Q: What does r²SCAN-D4//ωB97X-D3(BJ) give for the gas-phase ion-pair formation e⁻ + Fe(CO)3(py) → Fe(CO)2(py)⁻ + CO⁺ + e⁻ (py: pyridine) (remark: not checked against measurements; a ground state's spin is unsure)?
A: The thermodynamic threshold (T = 0 K) is 14.47 eV.

Task: estimate the B2GP-PLYP-D3(BJ)//ωB97X-D3(BJ) result for the gas-phase dissociative ionization e⁻ + BH(tBu)2 → B(tBu)2 + H⁺ + 2 e⁻ (remark: not checked against measurements).
Answer: thermodynamic threshold (T = 0 K) 17.88 eV

Task: estimate the CCSD(T)//ωB97X-D3(BJ) result for the gas-phase dissociative ionization e⁻ + NiCl2(NCMe) → NiCl(NCMe) + Cl⁺ + 2 e⁻ (NCMe: acetonitrile) (remark: not checked against measurements).
Answer: thermodynamic threshold (T = 0 K) 15.78 eV

Task: estimate the PBE0-D3(BJ)//ωB97X-D3(BJ) result for the gas-phase dissociative ionization e⁻ + SbMe2(OiPr) → SbMe(OiPr)⁺ + CH3 + 2 e⁻ (remark: not checked against measurements).
Answer: thermodynamic threshold (T = 0 K) 9.48 eV

Q: What does CCSD(T)//ωB97X-D3(BJ) give for the gas-phase dissociative electron attachment e⁻ + Si(CH2SiMe3)F3 → SiF3⁻ + CH2SiMe3 (remark: not checked against measurements)?
A: The thermodynamic threshold (T = 0 K) is 2.04 eV.

Task: estimate the PBE0-D3(BJ)//ωB97X-D3(BJ) result for the gas-phase ion-pair formation e⁻ + Cr(CO)4(NMe3) → Cr(CO)4⁻ + NMe3⁺ + e⁻ (remark: not checked against measurements).
Answer: thermodynamic threshold (T = 0 K) 7.24 eV

Task: estimate the B2GP-PLYP-D3(BJ)//ωB97X-D3(BJ) result for the gas-phase ion-pair formation e⁻ + PMe2(NEtMe) → PMe(NEtMe)⁺ + CH3⁻ + e⁻ (remark: not checked against measurements).
Answer: thermodynamic threshold (T = 0 K) 8.97 eV

Q: What does CCSD(T)//ωB97X-D3(BJ) give for the gas-phase dissociative ionization e⁻ + YEt2(NH2) → YEt2 + NH2⁺ + 2 e⁻ (remark: not checked against measurements)?
A: The thermodynamic threshold (T = 0 K) is 15.45 eV.

Task: estimate the r²SCAN-D4//ωB97X-D3(BJ) result for the gas-phase dissociative electron attachment e⁻ + ZrH(vinyl)3 → Zr(vinyl)3 + H⁻ (remark: not checked against measurements).
Answer: thermodynamic threshold (T = 0 K) 2.21 eV

Q: What does PBE0-D3(BJ)//ωB97X-D3(BJ) give for the gas-phase dissociative ionization e⁻ + BMe3(SMe2) → BMe3 + Me2S⁺ + 2 e⁻ (remark: not checked against measurements)?
A: The thermodynamic threshold (T = 0 K) is 8.81 eV.

Q: What does B2GP-PLYP-D3(BJ)//ωB97X-D3(BJ) give for the appearance of Cl⁺ from gaseous LaCl$_3$(CO) under electron impact (co-products: LaCl$_2$(CO) + 2 e⁻) (remark: not checked against measurements)?
A: The thermodynamic threshold (T = 0 K) is 17.88 eV.

Q: What does ωB97M-V//ωB97X-D3(BJ) give for the gas-phase ion-pair formation e⁻ + Cu(MeCp)2 → Cu(MeCp)⁺ + MeCp⁻ + e⁻ (remark: not checked against measurements)?
A: The thermodynamic threshold (T = 0 K) is 7.57 eV.